Relaxed structures from a DFT study of these cases:
- S on Si's site with added H near the interface of SiO2 on Si(001)
- S on Si's site near the interface of SiO2 on Si(001)

They can include metastable forms and reference structures, such as a clean host or a free molecule. Learned potentials proposed many of the starting structures, and made any amorphous part.

A periodic cell (H7O86SSi165, charge +3), relaxed in r2SCAN:
259
Lattice="12.1738 0 0 0 12.1738 0 -0.3008 0.1299 29.8115" pbc="T T T"
O 0.974 8.329 0.012
O 5.976 6.076 0.104
Si 9.375 11.253 0.095
O 3.814 1.404 0.226
Si 2.47 8.955 0.386
Si 2.263 0.941 0.517
O 10.414 10.071 0.469
Si 4.487 5.56 0.618
Si 11.733 7.674 0.615
Si 7.123 10.578 0.604
Si 5.3 1.936 0.677
Si 11.904 3.92 0.71
Si 7.47 6.625 0.65
Si 9.555 3.284 0.877
O 9.906 0.285 1.026
Si 2.328 10.994 1.683
Si 3.527 7.348 1.83
Si 6.12 0.086 1.913
Si 1.109 2.453 1.945
Si 7.207 8.602 1.915
Si 10.904 9.434 1.915
Si 8.416 4.97 2.024
Si 12.107 5.869 1.992
Si 4.827 3.748 2.071
Si 9.667 1.393 2.205
Si 0.517 10.419 3.145
Si 4.182 11.571 3.131
Si 5.337 8.017 3.229
Si 2.923 3.147 3.299
Si 1.77 6.646 3.25
Si 9.039 9.095 3.321
Si 7.806 0.694 3.421
Si 11.578 1.796 3.443
Si 6.65 4.29 3.404
Si 10.245 5.557 3.38
Si 1.127 8.559 4.541
Si 3.552 1.228 4.557
Si 5.994 6.186 4.639
Si 4.756 9.812 4.62
Si 10.872 3.686 4.699
Si 2.362 4.918 4.721
Si 8.444 10.969 4.665
Si -0.046 12.115 4.71
Si 7.21 2.483 4.786
Si 9.65 7.349 4.756
Si 1.779 0.618 6.002
Si 5.333 1.843 6.014
Si 0.518 4.314 6.042
Si 4.202 5.532 6.028
Si 11.521 7.981 6.011
Si 2.933 9.167 5.96
Si 6.594 10.377 6.002
Si 10.264 11.572 6.034
Si 9.06 3.081 6.083
Si 7.801 6.741 6.057
Si 9.677 1.238 7.402
Si 1.14 2.46 7.363
Si 4.777 3.684 7.378
Si 8.421 4.912 7.42
Si 12.095 6.146 7.386
Si 3.563 7.362 7.366
Si 7.195 8.564 7.405
Si 10.873 9.769 7.409
Si 2.358 10.977 7.368
Si 5.983 12.202 7.375
Si 7.825 0.637 8.719
Si 2.958 3.077 8.725
Si 10.269 5.529 8.747
Si 1.751 6.735 8.732
Si 0.524 10.424 8.738
Si 4.164 11.579 8.74
Si 11.501 1.875 8.752
Si 6.59 4.277 8.766
Si 5.379 7.939 8.763
Si 9.034 9.163 8.758
Si -0.073 0.07 10.126
Si 3.567 1.254 10.084
Si 7.251 2.456 10.098
Si 10.901 3.716 10.124
Si 2.37 4.903 10.09
Si 5.966 6.101 10.145
Si 9.605 7.31 10.115
Si 1.107 8.567 10.055
Si 4.779 9.767 10.111
Si 8.419 11 10.099
Si 5.42 1.819 11.416
Si 11.443 7.999 11.407
Si 2.906 9.177 11.418
Si 10.241 11.651 11.444
Si 1.753 0.701 11.485
Si 9.068 3.104 11.466
Si 0.597 4.303 11.49
Si 4.141 5.459 11.536
Si 7.799 6.681 11.51
Si 6.595 10.388 11.466
Si -0.113 6.168 12.73
Si 9.681 1.307 12.829
Si 4.862 3.595 12.828
Si 3.521 7.378 12.799
Si 7.134 8.527 12.796
Si 10.778 9.793 12.761
Si 2.33 10.997 12.766
Si 6.005 12.215 12.834
Si 1.21 2.519 12.931
Si 8.451 4.867 12.907
Si 0.463 10.388 14.042
S 1.635 6.821 14.123
Si 8.944 9.196 14.123
Si 4.16 11.509 14.133
Si 7.839 0.736 14.174
Si 11.507 1.903 14.221
Si 10.352 5.54 14.2
Si 5.32 7.937 14.216
Si 3.162 2.883 14.279
Si 6.603 4.191 14.289
Si 9.666 7.401 15.439
Si 5.949 6.104 15.509
Si 1.032 8.597 15.456
Si 8.369 11.056 15.455
Si -0.108 12.168 15.456
Si 10.824 3.693 15.619
Si 3.06 4.826 15.579
Si 4.801 9.767 15.579
Si 3.612 1.003 15.682
Si 7.13 2.356 15.769
H 1.552 4.364 15.95
Si 7.911 6.579 16.69
Si 10.282 11.41 16.745
Si 11.241 8.411 16.843
Si 2.858 9.25 16.777
Si 6.463 10.921 16.82
Si 1.77 12.189 16.848
Si 8.825 3.535 16.933
Si 5.548 1.019 17.049
Si 0.448 4.206 17.057
O 8.252 5.054 17.164
O 10.803 9.924 17.207
Si 4.516 5.442 17.278
O 2.216 10.667 17.268
O 0.529 5.702 17.639
O 7.793 7.607 17.938
H 10.042 12.249 17.947
H 5.175 4.291 17.962
O 0.998 3.182 18.146
O 3.045 8.261 18.074
O 6.932 10.165 18.202
O 1.325 0.627 18.285
O 11.425 7.791 18.329
O 9.234 3.09 18.446
Si 4.17 7.282 18.736
O 10.461 5.403 18.91
Si 11.786 6.318 18.853
Si 7.028 8.687 18.869
O 5.505 8.154 18.994
Si 1.597 1.991 19.093
Si 4.61 1.329 19.248
O 3.2 2.184 19.231
Si 9.703 4.144 19.609
O 4.311 11.998 19.804
O 5.622 2.131 20.213
O 0.456 6.338 20.194
O 3.721 6.735 20.203
O 7.847 8.8 20.241
O 8.447 4.706 20.416
O 0.8 1.945 20.484
O 10.801 3.407 20.49
H 2.131 11.002 20.628
O 6.085 5.737 20.791
O 10.597 0.866 21.137
O 8.015 1.469 21.054
O 8.727 11.142 21.118
Si 3.467 11.376 21.084
Si 11.544 2.182 21.218
H 2.452 7.974 21.199
Si 4.736 6.356 21.449
Si 6.579 2.037 21.525
Si 7.303 4.953 21.519
Si 9.114 0.437 21.65
Si 8.137 9.705 21.565
Si 0.555 6.95 21.698
O 4.217 10.08 21.689
O 1.706 8.072 21.799
O 6.777 3.535 22.096
O 11.318 7.635 22.055
O 3.387 0.36 22.209
O 5.103 7.704 22.237
O 6.733 9.844 22.335
O 4.036 5.235 22.359
O 9.213 9.041 22.541
O 0.807 5.669 22.648
Si 5.253 9.269 22.62
O 5.896 1.091 22.655
O 11.781 2.651 22.738
O 7.799 5.869 22.754
Si 4.368 1.14 23.229
O 3.919 2.685 23.185
O 9.975 4.577 23.197
Si 10.411 8.236 23.24
O 9.023 0.542 23.26
Si 3.891 4.224 23.621
Si 10.998 3.517 23.867
Si 8.967 5.66 23.861
O 9.758 7.039 24.123
Si 1.085 5.303 24.192
O 11.319 9.146 24.227
O 4.989 9.442 24.212
O 2.465 4.495 24.314
O 11.295 0.241 24.453
Si 9.845 0.937 24.589
O 4.269 0.448 24.692
O -0.09 4.328 24.746
O 5.058 4.503 24.713
O 10.088 2.526 24.755
O 1.144 6.67 25.034
O 1.709 12.007 24.953
O 4.819 7.052 25.138
O 8.378 5.114 25.253
Si 5.446 8.506 25.462
O 7.074 8.488 25.6
Si 0.228 12.167 25.592
Si 11.195 9.39 25.834
Si 3.096 12.281 25.759
O 9.053 0.446 25.885
Si 4.956 5.625 25.877
O 9.599 9.44 26.082
O -0.231 10.763 26.298
O 0.316 1.331 26.549
Si 1.121 7.385 26.48
O 2.27 8.524 26.504
O 11.87 8.148 26.649
Si 8.087 9.264 26.605
O 2.917 1.403 26.729
Si 7.753 5.068 26.733
O 3.315 11.013 26.733
O 3.682 5.271 26.786
O 6.289 5.748 26.774
O 7.458 10.743 26.823
O 4.831 8.975 26.89
O 7.466 3.542 27.165
Si 3.333 9.485 27.245
Si 8.275 12.092 27.172
Si 1.558 1.941 27.433
O 1.746 3.56 27.61
O 1.38 6.22 27.601
O 7.26 1.022 27.762
Si 2.469 5.017 27.806
O 8.747 5.855 27.754
O 8.193 8.468 28.011
Si 7.282 2.51 28.38
O 9.333 11.742 28.351
Si 8.749 7.142 28.764
O 3.028 9.391 28.844
O 1.269 1.23 28.872
H -0.151 4.289 29.12
O 5.891 2.625 29.229
H 6.023 10.488 29.183
O 8.553 2.786 29.342
O 3.143 5.157 29.285
O 10.276 7.403 29.32

A periodic cell (H7O86SSi165, charge +1), relaxed in r2SCAN:
259
Lattice="12.1738 0 0 0 12.1738 0 -0.3008 0.1299 29.8115" pbc="T T T"
O 0.968 8.334 0.004
O 5.97 6.081 0.101
Si 9.358 11.26 0.107
O 3.803 1.4 0.211
Si 2.462 8.957 0.403
Si 2.253 0.935 0.531
O 10.408 10.09 0.472
Si 4.484 5.561 0.637
Si 11.73 7.685 0.633
Si 7.112 10.576 0.62
Si 5.285 1.931 0.689
Si 11.901 3.921 0.723
Si 7.46 6.625 0.666
Si 9.555 3.291 0.887
O 9.881 0.303 1.025
Si 2.315 10.993 1.671
Si 3.515 7.348 1.823
Si 6.108 0.089 1.915
Si 1.107 2.447 1.941
Si 7.2 8.6 1.924
Si 10.902 9.441 1.917
Si 8.409 4.974 2.032
Si 12.097 5.875 1.984
Si 4.82 3.744 2.067
Si 9.655 1.405 2.216
Si 4.163 11.574 3.134
Si 5.322 8.02 3.234
Si 0.508 10.431 3.154
Si 2.911 3.154 3.305
Si 1.759 6.651 3.256
Si 9.033 9.107 3.327
Si 7.794 0.701 3.429
Si 11.573 1.8 3.446
Si 6.638 4.293 3.408
Si 10.24 5.568 3.385
Si 1.113 8.562 4.533
Si 3.535 1.235 4.551
Si 5.985 6.189 4.636
Si 4.736 9.818 4.614
Si 10.862 3.693 4.695
Si 2.356 4.928 4.718
Si 8.431 10.975 4.666
Si 12.118 12.124 4.712
Si 7.195 2.49 4.788
Si 9.641 7.357 4.758
Si 1.77 0.627 6.005
Si 5.316 1.846 6.015
Si 0.51 4.319 6.042
Si 4.193 5.541 6.032
Si 11.512 7.99 6.016
Si 2.916 9.169 5.961
Si 6.571 10.384 5.996
Si 10.254 11.577 6.037
Si 9.049 3.084 6.083
Si 7.789 6.746 6.057
Si 5.968 0.031 7.372
Si 9.667 1.243 7.4
Si 1.132 2.468 7.362
Si 4.764 3.69 7.376
Si 8.408 4.915 7.42
Si 12.083 6.148 7.383
Si 3.55 7.366 7.367
Si 7.169 8.574 7.391
Si 10.865 9.78 7.412
Si 2.345 10.983 7.364
Si 7.812 0.645 8.717
Si 2.946 3.087 8.731
Si 10.256 5.535 8.747
Si 1.736 6.739 8.735
Si 9.003 9.175 8.735
Si 0.519 10.437 8.747
Si 4.15 11.581 8.741
Si 11.492 1.882 8.753
Si 6.574 4.283 8.769
Si 5.362 7.944 8.766
Si -0.072 0.089 10.138
Si 3.558 1.259 10.083
Si 7.239 2.46 10.098
Si 10.898 3.721 10.127
Si 2.355 4.909 10.1
Si 9.562 7.33 10.083
Si 1.096 8.573 10.055
Si 4.762 9.771 10.112
Si 8.408 11.007 10.092
Si 5.939 6.103 10.154
Si 5.411 1.819 11.418
Si 11.392 8.016 11.358
Si 2.902 9.159 11.428
Si 10.232 11.657 11.439
Si 1.756 0.727 11.508
Si 9.06 3.108 11.463
Si 0.584 4.308 11.506
Si 7.78 6.684 11.503
Si 6.587 10.385 11.462
Si 4.121 5.449 11.558
Si 12.002 6.205 12.676
Si 10.769 9.797 12.75
Si 9.685 1.314 12.826
Si 4.842 3.575 12.844
Si 3.474 7.354 12.836
Si 7.109 8.522 12.795
Si 2.325 10.994 12.757
Si 5.999 12.211 12.829
Si 8.438 4.871 12.901
Si 1.256 2.553 12.982
S 1.505 6.87 14.026
Si 0.454 10.4 14.039
Si 8.932 9.191 14.107
Si 4.157 11.49 14.129
Si 7.838 0.738 14.165
Si 11.518 1.915 14.216
Si 10.337 5.543 14.179
Si 5.308 7.899 14.235
Si 6.597 4.187 14.279
Si 3.195 2.944 14.392
Si 9.654 7.401 15.429
Si 1.019 8.593 15.418
Si 8.367 11.053 15.439
Si 5.922 6.067 15.535
Si -0.105 12.178 15.457
Si 10.864 3.713 15.608
Si 3.276 5.005 15.588
Si 4.803 9.748 15.567
Si 3.612 0.976 15.669
Si 7.142 2.359 15.764
H 1.707 4.351 15.996
Si 7.901 6.56 16.672
Si 2.862 9.198 16.746
Si 10.281 11.401 16.73
Si 11.247 8.408 16.816
Si 6.465 10.909 16.806
Si 1.786 12.144 16.844
Si 8.862 3.535 16.909
Si 5.55 1.007 17.031
Si 0.552 4.203 16.987
O 8.293 5.051 17.162
O 10.792 9.914 17.204
O 2.2 10.607 17.259
Si 4.636 5.304 17.409
O 0.543 5.674 17.643
O 7.777 7.582 17.934
H 10.031 12.235 17.934
O 3.082 8.194 18.028
O 0.983 3.142 18.116
H 5.446 4.346 18.223
O 6.95 10.155 18.191
O 1.361 0.582 18.294
O 11.447 7.781 18.302
O 9.256 3.087 18.433
Si 4.219 7.236 18.712
Si 11.795 6.305 18.828
O 10.449 5.426 18.926
Si 7.033 8.678 18.857
O 5.508 8.174 19.032
Si 1.601 1.975 19.063
Si 4.615 1.326 19.225
O 3.203 2.179 19.228
Si 9.711 4.146 19.591
O 4.319 11.999 19.806
O 5.619 2.123 20.212
O 0.449 6.335 20.186
O 3.734 6.739 20.201
O 7.869 8.797 20.227
O 8.451 4.68 20.421
O 0.802 1.934 20.462
O 10.807 3.413 20.486
H 2.138 10.996 20.629
O 6.1 5.744 20.804
O 10.598 0.87 21.133
O 8.01 1.458 21.058
O 8.743 11.136 21.123
Si 3.472 11.381 21.079
Si 11.553 2.184 21.197
H 2.458 7.939 21.155
Si 4.742 6.363 21.443
Si 6.573 2.03 21.518
Si 7.31 4.942 21.519
Si 9.119 0.436 21.648
Si 8.147 9.695 21.552
Si 0.561 6.947 21.68
O 4.223 10.094 21.704
O 1.728 8.055 21.773
O 6.773 3.527 22.096
O 11.336 7.647 22.059
O 3.38 0.365 22.207
O 5.104 7.705 22.247
O 6.741 9.838 22.323
O 4.046 5.238 22.356
O 9.213 9.029 22.541
O 0.808 5.671 22.643
Si 5.261 9.271 22.618
O 5.892 1.088 22.655
O 11.793 2.646 22.724
O 7.809 5.852 22.761
Si 4.364 1.14 23.226
O 3.923 2.687 23.19
O 9.984 4.568 23.2
Si 10.416 8.233 23.239
O 9.03 0.54 23.26
Si 3.899 4.23 23.616
Si 11.014 3.507 23.857
Si 8.977 5.65 23.867
O 9.771 7.03 24.119
Si 1.091 5.306 24.186
O 11.313 9.149 24.233
O 5.003 9.447 24.213
O 2.474 4.505 24.309
O 11.3 0.23 24.455
Si 9.852 0.931 24.589
O 4.264 0.447 24.691
O -0.077 4.321 24.737
O 5.064 4.508 24.711
O 10.107 2.518 24.75
O 1.142 6.672 25.03
O 1.709 11.998 24.957
O 4.814 7.057 25.137
O 8.392 5.111 25.264
Si 5.448 8.508 25.465
O 7.075 8.489 25.606
Si 0.23 12.162 25.599
Si 11.193 9.386 25.842
Si 3.096 12.276 25.762
O 9.06 0.445 25.886
Si 4.957 5.63 25.877
O 9.598 9.434 26.093
O -0.232 10.76 26.304
O 0.32 1.329 26.548
Si 1.125 7.381 26.481
O 2.273 8.522 26.501
O 11.873 8.143 26.647
Si 8.083 9.268 26.617
O 2.916 1.397 26.73
Si 7.757 5.079 26.743
O 3.318 11.006 26.731
O 3.685 5.267 26.783
O 6.294 5.763 26.764
O 7.458 10.751 26.814
O 4.83 8.974 26.892
O 7.456 3.557 27.178
Si 8.273 12.101 27.177
Si 3.332 9.48 27.257
Si 1.559 1.935 27.446
O 1.753 3.555 27.607
O 1.384 6.212 27.593
O 7.258 1.038 27.746
Si 2.476 5.012 27.814
O 8.745 5.874 27.758
O 8.179 8.476 28.022
Si 7.274 2.518 28.393
O 9.32 11.747 28.358
Si 8.742 7.153 28.786
O 3.021 9.386 28.846
O 1.262 1.222 28.874
H -0.17 4.296 29.128
O 5.881 2.618 29.232
H 6.023 10.486 29.19
O 8.548 2.793 29.346
O 3.15 5.156 29.284
O 10.269 7.423 29.325

A periodic cell (H7O86SSi165, net moment 1 μB), relaxed in r2SCAN:
259
Lattice="12.1738 0 0 0 12.1738 0 -0.3008 0.1299 29.8115" pbc="T T T"
O 0.978 8.334 -0.003
O 5.986 6.075 0.103
Si 9.372 11.254 0.108
O 3.825 1.394 0.205
Si 2.473 8.954 0.404
Si 2.275 0.928 0.533
O 10.435 10.096 0.472
Si 4.498 5.555 0.639
Si 11.739 7.683 0.626
Si 7.129 10.571 0.628
Si 5.301 1.929 0.697
Si 11.923 3.915 0.721
Si 7.475 6.622 0.671
Si 9.576 3.291 0.886
O 9.892 0.311 1.006
Si 2.337 10.988 1.678
Si 3.534 7.346 1.821
Si 6.129 0.087 1.921
Si 1.133 2.442 1.938
Si 7.221 8.596 1.932
Si 10.923 9.439 1.918
Si 8.433 4.973 2.03
Si 12.12 5.874 1.973
Si 4.838 3.742 2.071
Si 9.678 1.402 2.212
Si 4.188 11.568 3.142
Si 5.342 8.015 3.237
Si 0.529 10.425 3.159
Si 2.932 3.148 3.309
Si 1.78 6.647 3.253
Si 9.059 9.106 3.328
Si 7.821 0.7 3.428
Si 11.601 1.789 3.438
Si 6.664 4.293 3.404
Si 10.268 5.563 3.378
Si 1.141 8.556 4.536
Si 3.558 1.23 4.555
Si 6.013 6.186 4.638
Si 4.768 9.811 4.622
Si 10.902 3.686 4.68
Si 2.382 4.925 4.717
Si 8.463 10.978 4.668
Si -0.032 12.12 4.717
Si 7.227 2.496 4.782
Si 9.675 7.353 4.751
Si 1.793 0.621 6.014
Si 5.346 1.854 6.004
Si 0.54 4.314 6.041
Si 4.219 5.537 6.032
Si 11.541 7.98 6.016
Si 2.944 9.165 5.965
Si 6.613 10.379 5.999
Si 9.096 3.078 6.064
Si 7.827 6.741 6.051
Si 10.282 11.575 6.051
Si 6.007 0.044 7.35
Si 9.699 1.253 7.409
Si 1.158 2.467 7.369
Si 4.789 3.687 7.379
Si 8.47 4.904 7.396
Si -0.053 6.143 7.386
Si 3.582 7.362 7.368
Si 7.227 8.568 7.393
Si 10.898 9.767 7.413
Si 2.373 10.977 7.372
Si 7.837 0.647 8.717
Si 2.964 3.094 8.745
Si 6.642 4.263 8.722
Si 1.77 6.732 8.742
Si 5.41 7.946 8.744
Si 4.197 11.605 8.714
Si 11.521 1.893 8.77
Si 10.299 5.528 8.752
Si 9.06 9.152 8.763
Si 0.546 10.41 8.755
Si -0.056 0.069 10.121
Si 3.573 1.256 10.086
Si 7.249 2.457 10.103
Si 2.387 4.918 10.126
Si 6.039 6.083 10.075
Si 9.656 7.31 10.128
Si 1.152 8.562 10.08
Si 4.827 9.805 10.063
Si 8.45 11.008 10.082
Si 10.934 3.735 10.158
Si 5.404 1.84 11.44
Si 11.49 7.98 11.444
Si 3.003 9.182 11.372
Si 6.635 10.397 11.447
Si 10.259 11.655 11.441
Si 1.761 0.678 11.49
Si 9.067 3.105 11.466
Si 4.248 5.465 11.454
Si 7.829 6.673 11.492
Si 0.609 4.343 11.564
Si 3.752 7.395 12.668
Si 9.676 1.304 12.829
Si 4.789 3.615 12.848
Si 7.239 8.552 12.772
Si 10.821 9.804 12.753
Si 2.356 10.956 12.751
Si 6.006 12.211 12.817
Si 1.181 2.483 12.931
Si 8.362 4.831 12.905
Si 11.973 6.167 12.855
H 2.615 7.015 13.523
Si 0.494 10.348 14.049
Si 5.451 7.962 14.147
Si 9.009 9.206 14.123
Si 4.167 11.496 14.119
Si 7.821 0.747 14.161
Si 11.481 1.891 14.238
Si 10.218 5.485 14.19
Si 3.067 2.94 14.309
Si 6.538 4.188 14.286
S 0.885 6.559 14.748
Si 8.346 11.062 15.433
Si -0.122 12.127 15.449
Si 5.97 6.133 15.484
Si 9.685 7.402 15.454
Si 4.781 9.723 15.533
Si 3.596 1.015 15.622
Si 10.92 3.724 15.636
Si 0.892 8.581 15.552
Si 7.141 2.375 15.762
Si 2.661 4.602 15.866
Si 7.917 6.576 16.663
Si 2.813 9.22 16.742
Si 6.421 10.899 16.787
Si 10.229 11.436 16.753
Si 1.777 12.189 16.814
Si 8.892 3.543 16.897
Si 5.526 1.022 17.01
Si 0.683 4.24 16.999
Si 11.164 8.497 16.952
O 8.303 5.057 17.14
Si 4.444 5.464 17.127
O 2.26 10.679 17.239
O 10.597 9.961 17.381
O 0.475 5.693 17.707
H 9.995 0.212 17.873
H 5.169 4.387 17.873
O 7.79 7.579 17.945
O 3.037 8.288 18.084
O 0.853 3.187 18.244
O 6.891 10.14 18.179
O 1.337 0.626 18.26
O 9.231 3.088 18.436
O 11.355 7.802 18.411
Si 4.147 7.244 18.669
Si 7 8.66 18.838
Si 11.734 6.309 18.878
O 10.385 5.443 19.015
O 5.489 8.106 18.994
Si 1.548 1.996 19.079
Si 4.573 1.348 19.204
O 3.16 2.197 19.236
Si 9.678 4.122 19.613
O 4.289 12.02 19.801
O 5.591 2.134 20.196
O 0.423 6.331 20.221
O 3.699 6.7 20.157
O 7.81 8.795 20.227
O 0.778 1.87 20.499
O 10.769 3.376 20.507
O 8.403 4.613 20.452
H 2.114 10.982 20.602
O 6.065 5.722 20.806
O 7.979 1.468 21.076
H 2.416 7.946 21.149
O 8.678 11.138 21.122
Si 3.441 11.383 21.057
O 10.564 0.842 21.162
Si 11.527 2.153 21.21
Si 4.696 6.346 21.409
Si 6.529 2.026 21.511
Si 7.264 4.916 21.532
Si 8.105 9.687 21.545
Si 9.075 0.428 21.656
Si 0.541 6.933 21.707
O 4.204 10.1 21.683
O 1.734 8.014 21.825
O 6.707 3.513 22.125
O 11.324 7.652 22.082
O 3.325 0.35 22.204
O 5.048 7.696 22.213
O 4 5.232 22.344
O 6.713 9.808 22.344
O 9.196 9.038 22.524
O 5.844 1.064 22.631
Si 5.22 9.255 22.6
O 11.767 2.627 22.739
O 0.761 5.655 22.674
O 7.775 5.832 22.768
Si 4.321 1.126 23.207
O 3.886 2.676 23.182
O 9.978 4.579 23.206
Si 10.386 8.241 23.24
O 8.989 0.515 23.273
Si 3.869 4.221 23.602
Si 10.988 3.499 23.861
Si 8.954 5.649 23.863
O 9.726 7.042 24.117
Si 1.063 5.284 24.207
O 11.282 9.153 24.242
O 4.959 9.427 24.198
O 2.45 4.49 24.316
O 11.271 0.234 24.469
Si 9.817 0.926 24.59
O 4.234 0.435 24.677
O 10.06 2.516 24.743
O 5.038 4.497 24.696
O -0.101 4.292 24.761
O 1.678 11.995 24.959
O 1.117 6.648 25.056
O 4.807 7.044 25.129
O 8.383 5.105 25.264
Si 5.426 8.502 25.449
O 7.053 8.495 25.597
Si 0.203 12.164 25.609
Si 3.072 12.271 25.753
O 9.034 0.443 25.894
Si 4.943 5.615 25.865
Si 11.171 9.384 25.851
O 9.577 9.435 26.104
O -0.254 10.759 26.314
Si 1.106 7.373 26.497
O 2.252 8.516 26.506
O 0.304 1.327 26.562
Si 8.06 9.263 26.619
O 2.902 1.395 26.719
Si 7.749 5.069 26.742
O 11.855 8.141 26.655
O 3.296 11.001 26.722
O 3.669 5.265 26.775
O 6.279 5.739 26.756
O 7.436 10.746 26.825
O 4.812 8.969 26.878
O 7.461 3.545 27.178
Si 8.261 12.09 27.187
Si 3.317 9.476 27.251
Si 1.554 1.931 27.45
O 1.751 3.551 27.614
O 1.377 6.21 27.614
O 7.258 1.03 27.771
Si 2.474 5.009 27.821
O 8.735 5.869 27.755
O 8.161 8.463 28.018
Si 7.286 2.516 28.403
O 9.322 11.728 28.353
Si 8.742 7.149 28.786
O 3.025 9.387 28.843
O 1.277 1.209 28.877
H -0.154 4.284 29.123
O 5.896 2.627 29.243
H 6.038 10.483 29.198
O 8.567 2.797 29.343
O 3.164 5.15 29.283
O 10.273 7.427 29.315
